First-principles data

DFT (LDA) predicts that Ag2 Al1 Ni1 Te4 (space group C2, No. 5) has an electronic density of states near the Fermi level (within about 0.4 eV) of 0.653 states/eV per atom. DFT-PBEsol gives the Al1 V3 (110) surface (space group P4/mmm, No. 123) (thickness t = 4.3 Å) an E_vac − E_F of 4.8 eV. HSE12s gives Nb2CoSi2 (space group C2/m) an electronic density of states near the Fermi level (within about 0.2 eV) of 0.291 states/eV per atom. DFT-HSE06 predicts that the K1 Rh1 Se2 (10-10) surface (space group P-3m1, No. 164) (thickness t = 9.9 Å) has a conduction band minimum below the vacuum level of 3.4 eV. PET-OMAD-S (machine-learned potential) predicts that Hf6SnC (space group R-3) has a G_VRH of 63.23 GPa, a VRH Young's modulus of 160.6 GPa, a single-crystal elastic constant C11 of 197.6 GPa, a single-crystal elastic constant C12 of 72.53 GPa, a single-crystal elastic constant C13 of 73.04 GPa and a single-crystal elastic constant C33 of 214.2 GPa. DFT-HSE06 gives a film, in (100) orientation, of Mg2 N3 Ta1 (thickness ≈ 10 Å, indexed as {11-20} in the underlying hexagonal cell, Cd substituted for the outermost Mg) a calculated minimum vertical band gap of 3.121 eV. DFT-r2SCAN gives a Fe_Ru center in Al2 La5 Ru3 (space group I213, No. 199) (substituted fraction x = 1/12) an a-axis length of 9.953 Å, a ⟨d⟩ from the doped site to its 6 NNs of 2.816 Å and a relative variation of the volume per atom of 0.079 %. DFT-HSE06 predicts that Ca2 Mg1 Pd2 (space group Immm, No. 71) has a calculated E_g of 0.0 eV. DFT-PBEsol gives the Ni3 Si1 (100) surface (space group I4/mmm, No. 139) (thickness t = 8.7 Å) an E_vac − E_F of 4.9 eV. r²SCAN+SOC predicts that ordered Hf0.5Ti0.5Ag (space group Cmm2, No. 35) has an electronic density of states near the Fermi level (within about 0.4 eV) of 0.537 states/eV per atom. DFT-PBEsol predicts that Mg substituting for Ga in GaNbO4 (space group I-4) (1 in 4) has a cell spin magnetic moment of 1 μ_B and a highest spin magnetic moment among all atomic sites of 0.104 μ_B. DFT-HSE06 gives C1 N2 Nb6 (space group P-31m, No. 162) a calculated E_g of 0.0 eV. PET-OMat-S (machine-learned potential) predicts that a Zn_Hg center in stannite Cu2HgSiTe4 (space group I-42m, No. 121) (substituted fraction x = 1/5) has a substitutional energy of -0.5 eV. DFT-r2SCAN predicts that Fe substituting for Co in Nb2Cr3Co (space group R-3m) (1 in 4) (remark: doubtful: the cells may be in different spin or electronic states, so their differences needn't come from the stated change) has an a-axis length of 4.811 Å, a unit-cell edge length c of 12.24 Å, a ⟨d⟩ from the doped site to its 6 NNs of 2.476 Å and a relative variation of the volume per atom of 1.854 %. vdW-DF3-opt2 gives the (100) surface of GaAlBAs3 (space group Imm2) (3.8 Å film) an E_vac − E_VBM of 5.2 eV. r²SCAN+rVV10+SOC gives the (100) surface of ZrTaN3 (space group Pnma) (11.4 Å film) a conduction band minimum below the vacuum level of 5.2 eV. PBEsol+DMFT gives Al5 Nb1 Ru1 Ti1 (space group P4/mmm, No. 123) a largest screened d-shell local moment in the paramagnetic phase of 0.185 μ_B, a largest instantaneous d-electron local moment of 1.729 μ_B and a ratio of the quasiparticle effective mass to the band mass of 1.138. DFT-r2SCAN gives Ge substituting for Bi (6-fold site) in pilsenite (Bi4Te3) (space group R-3m) (1 in 16) a substitutional energy of 0.5 eV. DFT-r2SCAN predicts that Au substituting for Co (site 1 of 2) in MgCo6Zn6 (space group C2/m) (1 in 12) has an electronic density of states near the Fermi level (within about 0.4 eV) of 0.484 states/eV per atom, a spin polarisation near the Fermi level of -32.59 %, a cell spin magnetic moment of 15.26 μ_B and a highest spin magnetic moment among all atomic sites of 1.637 μ_B. DFT-HSE06 predicts that the (110) surface of TaNb9 (space group P4/mmm) (9.2 Å film) has an electronic density of states near the Fermi level (within about 0.2 eV) of 1.036 states/eV per atom. DFT-PBEsol gives the Ag3 Cu1 (100) surface (space group P4/nmm, No. 129) (thickness t = 5.7 Å) an E_vac − E_F of 4.4 eV. DFT-r2SCAN predicts that the Co1 I2 O6 (001) surface (space group P21, No. 4) (thickness t = 9.3 Å) has a surface energy σ of 0.5 J/m^2. DFT-HSE06 predicts that BaSr3In4P4 (space group I4mm) has a V/N of 30 Å³ per atom. DFT-r2SCAN gives the N2 Ti1 Zr2 (001) surface (space group C2/m, No. 12) (thickness t = 11.3 Å) an electronic density of states near the Fermi level (within about 0.2 eV) of 0.538 states/eV per atom.